Al<sub>3</sub>InSi<sub>2</sub>O<sub>10</sub> (space group Pnn2, orthorhombic), on the lattice of Al3GaSi2O10 by r2SCAN0 => calculated electronic band gap 7.3 eV
Ba2H2BrI (space group P4mm) by r2SCAN meta-GGA => calculated direct gap E<sub>g</sub>,dir 3.444 eV
Ir<sub>5</sub>Cd (space group P4/mmm, tetragonal) by PET-OMat-S (machine-learned potential) => G<sub>H</sub> 119.9 GPa, isotropic Young's modulus in the Voigt–Reuss–Hill (VRH) scheme 310.0 GPa, C<sub>11</sub> 481.3 GPa, C<sub>12</sub> 129.1 GPa, C<sub>13</sub> 165.2 GPa, C<sub>33</sub> 373.2 GPa
Zr3S4Se2 (space group P31m) by r2SCAN+rVV10 (remark: doubtful: it includes the strain energy of another functional's geometry) => formation energy -1.8 eV/atom
BaCaSbF (space group P4/nmm, tetragonal), on the lattice of BaCaAsF by r2SCAN meta-GGA => frequency of the lowest Γ-point optical mode (negative values denote imaginary frequencies) 65.90 cm⁻¹
AgZrZnSn (space group Pmmm) by DFT (PBEsol) => formation energy -0.3 eV/atom
A15 Mo<sub>3</sub>Ir by BEEF-vdW (remark: without LO-TO splitting) => ω<sub>max</sub>(Γ) 262 cm⁻¹
BaCuSn<sub>2</sub>Ge (space group I4mm, tetragonal) by TM => formation energy -0.5 eV/atom